Simulation summary

zinc-blende AlAs (F-43m), interstitial Zn by DD-RSH-CAM → nearest-neighbour Zn–As distance, charge state +2 2.49 Å, nearest-neighbour Zn–Al distance, charge state +1 2.60 Å, nearest-neighbour Zn–Al distance, charge state 0 2.56 Å
amorphous In-Ga-Zn oxide (In:Ga:Zn = 4:2:3), In atom (bonded to 4 O; 2.71 Å from the defect) at interstitial H (charge +1; as a hydroxyl; nearest metals Zn at 2.4 Å, In at 2.5 Å, Zn at 2.6 Å, In at 2.7 Å and Ga at 3.0 Å) by r²SCAN (remark: not checked against measurements; a learned potential made the glass; without the cell's charged background, about 0.2 eV higher per unit of positive charge; with the core hole its sign may differ) → initial-state In 1s core-level shift (CLS) from the mean In binding energy in the defect-free film 0.25 eV, initial-state chemical shift of the In 1s XPS binding energy from the same atom's defect-free value 0.23 eV
binding of the C₃H₆NO₃⁻ anion to [Cu(H₂O)₆]²⁺ yielding [Cu(C₃H₆NO₃)(H₂O)₄]⁺ + 2 H₂O in water, ligand, in any protonation state: L-serinate by r2SCAN-D4/SMD//B3LYP-D4 with no outer waters (remark: the same calculation in ωB97M-V/SMD missed its lab check; the method's mean absolute error on like measurements is 8.8 log units) → log10 of the stability constant at 25 °C 19.9
adsorbed SiF₃N(CH₃)₂ on the Mo–Si-terminated t-MoSi₂(110) surface (t = tetragonal) by rev-vdW-DF2 → shortest interfacial N–Mo bond, adsorbate N to surface Mo 2.61 Å, d(C–N) in the adsorbate 1.50 Å, d(N–Si) in the adsorbate 1.75 Å, longest intra-adsorbate Si-F bond length 1.59 Å
Ru (No. 194), freestanding 1.22 nm (11-20) film, 9 ML, T = 300 K, I ∥ [1-100] by PBEsol on rescaled r2SCAN geometries (remark: not checked against measurements; functionals differ widely on its moments) → ballistic Landauer conductance per unit width at μ − EF = -0.2 eV 11.3 G₀/nm, ballistic Landauer conductance per unit width at μ − EF = -0.1 eV 12.7 G₀/nm, ballistic Landauer conductance per unit width at μ − EF = +0.1 eV 12.0 G₀/nm, ballistic Landauer conductance per unit width at μ − EF = +0.2 eV 13.5 G₀/nm
gaseous Al(SH), name: (sulfanyl)aluminium by CCSD(T)//ωB97X-D3(BJ) (remark: not checked against measurements; more diffuse functions might bind the anion more) → AEA 0.31 eV, first VDE of the corresponding monoanion 0.36 eV
gaseous W(CF3)Cl4, name: tetrachloro(trifluoromethyl)tungsten by ωB97M-V//ωB97X-D3(BJ) (remark: not checked against measurements) → first adiabatic ionization energy 8.64 eV
phenol adsorbed on bare α-Al2O3(0001), non-dissociative adsorption, θ = 0.73 nm⁻² by r2SCAN+rVV10 → net QTAIM charge of the adsorbate 0.02 e, change in vacuum level on adsorption -0.65 eV